Within ωB97X-D3(BJ), the gas-phase insertion Ni(tmeda)Cl2 + SiH2 → Ni(SiH2Cl)(tmeda)Cl (tmeda: tetramethylethylenediamine) is found to have a r_Ni–Cl (broken bond, product geometry) of 3.73 Å, a product Mayer bond order for the broken nickel–chlorine bond of 0.03, a distance between the newly bonded Ni and Si atoms in the product of 2.22 Å, a Mayer bond order (MBO) of the newly formed Ni–Si bond in the product of 0.96, a distance between the newly bonded Si and Cl atoms in the product of 2.15 Å and a Mayer bond order (MBO) of the newly formed Si–Cl bond in the product of 0.88.

Within PBE0-D3(BJ), gaseous NiCl2(PMe3)2 (remark: a ground state's spin is unsure) is found to have a distance from the central Ni to the ligand Cl atom of 2.158 Å, a distance from the central Ni to the ligand P atom of 2.210 Å, an intrinsic atomic orbital charge on the central Ni of 0.58 e and a q(Ni) of the central atom from Bader analysis of 0.57 e.

Within ωB97X-D3(BJ), the transition state of the gas-phase abstraction Ni(tmeda)Cl2 + H → Ni(tmeda)Cl + HCl (doublet path; tmeda: tetramethylethylenediamine) is found to have a breaking nickel–chlorine bond distance of 2.43 Å, a Ni-Cl Mayer bond order (breaking bond) of 0.42, a length of the forming H–Cl bond of 1.43 Å and a Mayer bond index for the forming H-Cl bond of 0.62.

Within PBE0-D3(BJ), gaseous NiCl2(PH3) (remark: a ground state's spin is unsure) is found to have a distance from the central Ni to the ligand Cl atom of 2.120 Å, a distance from the central Ni to the ligand P atom of 2.315 Å, an intrinsic atomic orbital charge on the central Ni of 1.06 e and a q(Ni) of the central atom from Bader analysis of 0.96 e.